Within r2SCAN, the H_i–F_i complex in alpha-quartz silica (defect charge of 0) (remark: such values missed their lab check) is found to have an initial-state ΔBE(O 1s) vs. defect-free crystal (single atom at r = 1.3 Å from defect center) of -0.06 eV, an initial-state ΔBE(O 1s) vs. defect-free crystal (single atom at r = 1.7 Å from defect center) of -0.09 eV, an initial-state ΔBE(O 1s) vs. defect-free crystal (single atom at r = 1.8 Å from defect center) of 0.45 eV, an initial-state ΔBE(O 1s) vs. defect-free crystal (single atom at r = 1.9 Å from defect center) of -0.22 eV, an initial-state ΔBE(O 1s) vs. defect-free crystal (single atom at r = 3.3 Å from defect center) of -0.11 eV and an initial-state ΔBE(O 1s) vs. defect-free crystal (single atom at r = 3.4 Å from defect center) of 0.17 eV. The H_i–Y_Zr complex in HfZrO4 (HZO) in Pc, No. 7 (ferroelectric orthorhombic phase with alternating (001) planes of Hf and Zr, q = 0) was studied in r2SCAN (remark: such values missed their lab check), where its initial-state ΔBE(O 1s) vs. defect-free crystal (single atom at r = 5.0 Å from defect center) equals 0.20 eV. The V_O–Si_Al complex in alpha-alumina in R-3c, No. 167 (defect charge of +1) was studied in r2SCAN (remark: such values missed their lab check), where its initial-state ΔBE(O 1s) vs. defect-free crystal (single atom at r = 2.1 Å from defect center) equals 0.82 eV, its initial-state O 1s core-level binding-energy shift relative to the perfect crystal (single atom 2.2 Å from the defect center, lower value of the 2 inequivalent sites at that distance) equals 0.81 eV, its O 1s BE(defective) − BE(pristine), initial state only, 2-atom mean for the higher-valued of 2 kinds of site at 2.2 Å from the defect centre equals 0.89 eV, its initial-state ΔBE(O 1s) vs. defect-free crystal (single atom at r = 2.7 Å from defect center) equals 0.61 eV, its initial-state O 1s core-level binding energy shift relative to the pristine crystal, averaged over 2 atoms at 2.9 Å from the defect center (lower value of 2 inequivalent site types at that distance) equals 0.46 eV and its initial-state chemical shift of the oxygen 1s binding energy, referenced to the perfect lattice, for the atom with the higher value of 2 distinct kinds lying 2.9 Å from the centre of the defect equals 0.58 eV. The N_O–Ge_Zr complex in monoclinic zirconia (q = -1, 4-fold coordinated O site, host O–Zr bond lengths 2.15–2.27 Å) was studied in r2SCAN (remark: such values missed their lab check), where its initial-state ΔBE(O 1s) vs. defect-free crystal (single atom at r = 2.2 Å from defect center) equals 0.24 eV, its initial-state O 1s core-level binding-energy shift relative to the perfect crystal (single atom 2.4 Å from the defect center, lower value of the 2 inequivalent sites at that distance) equals -0.47 eV, its initial-state chemical shift of the oxygen 1s binding energy, referenced to the perfect lattice, for the atom with the higher value of 2 distinct kinds lying 2.4 Å from the centre of the defect equals 0.24 eV, its initial-state ΔBE(O 1s) vs. defect-free crystal (single atom at r = 2.6 Å from defect center) equals -0.79 eV, its initial-state ΔBE(O 1s) vs. defect-free crystal (single atom at r = 2.8 Å from defect center) equals 0.27 eV and its initial-state ΔBE(O 1s) vs. defect-free crystal (single atom at r = 2.9 Å from defect center) equals -0.64 eV. Within r2SCAN, the N_O–C_O complex in monoclinic hafnium oxide (q = +3, 3-fold coordinated O site, host O–Hf bond lengths 2.04–2.14 Å) (remark: such values missed their lab check) is found to have an initial-state ΔBE(O 1s) vs. defect-free crystal (single atom at r = 2.5 Å from defect center) of 1.12 eV, an initial-state ΔBE(O 1s) vs. defect-free crystal (single atom at r = 2.6 Å from defect center) of 0.70 eV, an initial-state contribution to the O 1s XPS binding-energy shift from the pristine crystal, averaged over 2 atoms 2.7 Å from the defect centre of 0.61 eV, an initial-state ΔBE(O 1s) vs. defect-free crystal (single atom at r = 2.8 Å from defect center) of 1.16 eV, an initial-state O 1s core-level binding-energy shift relative to the perfect crystal (single atom 3.2 Å from the defect center, lower value of the 2 inequivalent sites at that distance) of 0.43 eV and an initial-state chemical shift of the oxygen 1s binding energy, referenced to the perfect lattice, for the atom with the higher value of 2 distinct kinds lying 3.2 Å from the centre of the defect of 0.79 eV. Within r2SCAN, the Zn_Ga–Ga_Zn complex in InGaZnO4 (IGZO) in P2/m, No. 10 (0 charge state, Ga and Zn arranged in ordered rows) (remark: such values missed their lab check) is found to have an initial-state ΔBE(O 1s) vs. defect-free crystal (single atom at r = 1.3 Å from defect center) of 0.15 eV, an initial-state ΔBE(O 1s) vs. defect-free crystal (single atom at r = 1.5 Å from defect center) of -0.02 eV, an initial-state ΔBE(O 1s) vs. defect-free crystal (single atom at r = 2.6 Å from defect center) of -0.27 eV, an initial-state O 1s core-level binding-energy shift relative to the perfect crystal (single atom 2.7 Å from the defect center, lower value of the 2 inequivalent sites at that distance) of -0.34 eV, an initial-state chemical shift of the oxygen 1s binding energy, referenced to the perfect lattice, for the atom with the higher value of 2 distinct kinds lying 2.7 Å from the centre of the defect of 0.17 eV and an initial-state ΔBE(O 1s) vs. defect-free crystal (single atom at r = 2.8 Å from defect center) of 0.37 eV. Within r2SCAN, the V_O–N_O complex in wurtzite zinc oxide (defect charge of -1) (remark: such values missed their lab check) is found to have an initial-state contribution to the O 1s XPS binding-energy shift from the pristine crystal, averaged over 2 atoms 2.8 Å from the defect centre of -0.52 eV, an initial-state contribution to the O 1s XPS binding-energy shift from the pristine crystal, averaged over 2 atoms 3.5 Å from the defect centre of -0.34 eV, an initial-state ΔBE(O 1s) vs. defect-free crystal (single atom at r = 3.9 Å from defect center) of -0.37 eV, an initial-state contribution to the O 1s XPS binding-energy shift from the pristine crystal, averaged over 2 atoms 4.2 Å from the defect centre of -0.34 eV and an initial-state contribution to the O 1s XPS binding-energy shift from the pristine crystal, averaged over 2 atoms 4.5 Å from the defect centre of -0.33 eV. The V_Sn–V_O complex in cassiterite (tin dioxide) (defect charge of -2) was studied in r2SCAN (remark: such values missed their lab check), where its initial-state ΔBE(O 1s) vs. defect-free crystal (single atom at r = 2.2 Å from defect center) equals -1.65 eV, its initial-state contribution to the O 1s XPS binding-energy shift from the pristine crystal, averaged over 2 atoms 2.3 Å from the defect centre equals -2.05 eV, its initial-state ΔBE(O 1s) vs. defect-free crystal (single atom at r = 2.6 Å from defect center) equals -2.40 eV, its initial-state contribution to the O 1s XPS binding-energy shift from the pristine crystal, averaged over 2 atoms 3.1 Å from the defect centre equals -0.28 eV, its initial-state O 1s core-level binding-energy shift relative to the perfect crystal (single atom 3.2 Å from the defect center, lower value of the 2 inequivalent sites at that distance) equals -2.46 eV and its O 1s BE(defective) − BE(pristine), initial state only, 2-atom mean for the higher-valued of 2 kinds of site at 3.2 Å from the defect centre equals -0.41 eV. Within r2SCAN, the N_O defect in zircon-type hafnium silicate (defect charge of -1) (remark: such values missed their lab check) is found to have an initial-state O 1s core-level binding-energy shift relative to the perfect crystal (single atom 2.5 Å from the defect center, lower value of the 2 inequivalent sites at that distance) of -0.60 eV, an initial-state chemical shift of the oxygen 1s binding energy, referenced to the perfect lattice, for the atom with the higher value of 2 distinct kinds lying 2.5 Å from the centre of the defect of -0.47 eV, an initial-state contribution to the O 1s XPS binding-energy shift from the pristine crystal, averaged over 2 atoms 2.8 Å from the defect centre of -0.45 eV, an initial-state contribution to the O 1s XPS binding-energy shift from the pristine crystal, averaged over 4 atoms 2.9 Å from the defect centre of -0.39 eV, an initial-state contribution to the O 1s XPS binding-energy shift from the pristine crystal, averaged over 2 atoms 3.1 Å from the defect centre of -0.36 eV and an initial-state ΔBE(O 1s) vs. defect-free crystal (single atom at r = 3.4 Å from defect center) of -0.25 eV. Al on Ti's site next to a vacancy of O in anatase TiO2 in I41/amd (charge +1) was studied in r2SCAN (remark: such values missed their lab check; HSE06 may give another structure), where its initial-state ΔBE(O 1s) vs. defect-free crystal (single atom at r = 1.7 Å from defect center) equals -0.01 eV, its initial-state contribution to the O 1s XPS binding-energy shift from the pristine crystal, averaged over 2 atoms 2.0 Å from the defect centre equals -0.20 eV, its initial-state ΔBE(O 1s) vs. defect-free crystal (single atom at r = 2.3 Å from defect center) equals -0.22 eV, its initial-state ΔBE(O 1s) vs. defect-free crystal (single atom at r = 2.8 Å from defect center) equals -0.13 eV, its initial-state ΔBE(O 1s) vs. defect-free crystal (single atom at r = 3.0 Å from defect center) equals 0.29 eV and its initial-state O 1s core-level binding energy shift relative to the pristine crystal, averaged over 2 atoms at 3.5 Å from the defect center (lower value of 2 inequivalent site types at that distance) equals 0.02 eV. Within r2SCAN, the Te_O defect in cubic indium oxide (defect charge of 0) (remark: such values missed their lab check) is found to have an initial-state ΔBE(O 1s) vs. defect-free crystal (single atom at r = 3.4 Å from defect center) of 0.08 eV, an initial-state ΔBE(O 1s) vs. defect-free crystal (single atom at r = 3.5 Å from defect center) of -0.04 eV, an initial-state ΔBE(O 1s) vs. defect-free crystal (single atom at r = 3.6 Å from defect center) of 0.08 eV, an initial-state ΔBE(O 1s) vs. defect-free crystal (single atom at r = 4.3 Å from defect center) of 0.33 eV, an initial-state ΔBE(O 1s) vs. defect-free crystal (single atom at r = 4.4 Å from defect center) of 0.35 eV and an initial-state ΔBE(O 1s) vs. defect-free crystal (single atom at r = 4.6 Å from defect center) of 0.31 eV. Within r2SCAN, the O_i defect in C-type yttrium oxide (defect charge of +2) (remark: such values missed their lab check) is found to have an initial-state ΔBE(O 1s) vs. defect-free crystal (single atom at r = 0.0 Å from defect center) of 6.87 eV, an initial-state O 1s core-level binding-energy shift relative to the perfect crystal (single atom 1.5 Å from the defect center, lower value of the 2 inequivalent sites at that distance) of 4.26 eV, an initial-state chemical shift of the oxygen 1s binding energy, referenced to the perfect lattice, for the atom with the higher value of 2 distinct kinds lying 1.5 Å from the centre of the defect of 4.33 eV, an initial-state ΔBE(O 1s) vs. defect-free crystal (single atom at r = 2.7 Å from defect center) of 0.42 eV, an initial-state ΔBE(O 1s) vs. defect-free crystal (single atom at r = 3.1 Å from defect center) of 0.50 eV and an initial-state ΔBE(O 1s) vs. defect-free crystal (single atom at r = 3.2 Å from defect center) of 0.48 eV. The C_O defect in beta-gallium oxide (q = +4, 3-fold coordinated O site, host O–Ga bond lengths 1.84–1.94 Å) was studied in r2SCAN (remark: such values missed their lab check), where its initial-state ΔBE(O 1s) vs. defect-free crystal (single atom at r = 3.7 Å from defect center) equals 1.13 eV, its initial-state O 1s core-level binding-energy shift relative to the perfect crystal (single atom 3.8 Å from the defect center, lower value of the 2 inequivalent sites at that distance) equals 1.20 eV, its initial-state chemical shift of the oxygen 1s binding energy, referenced to the perfect lattice, for the atom with the higher value of 2 distinct kinds lying 3.8 Å from the centre of the defect equals 1.84 eV, its initial-state ΔBE(O 1s) vs. defect-free crystal (single atom at r = 4.1 Å from defect center) equals 1.25 eV and its initial-state ΔBE(O 1s) vs. defect-free crystal (single atom at r = 4.3 Å from defect center) equals 1.22 eV.